DFT results

1. RbCdSbBr2Cl4 (C2): LDA (remark: doubtful: it includes the strain energy of another functional's geometry) mixing enthalpy with respect to P312 RbCdSbCl6 and P312 RbCdSbBr6 -1.910 meV/atom
2. ordered Mg0.4Cd0.6Se (#119): r²SCAN a 4.291 Å, unit cell dimension c 30.17 Å
3. (10-10)-oriented Ge2Ni3SiTi3 surface (#189), 21.3 Å slab: HSE12s work function 3.64 eV
4. NbS7SeW3 (#156), neutral S vacancy (site 3 of 7), pure-element reservoirs, 36-atom supercell: r²SCAN+D3(BJ) formation energy E_f 3.72 eV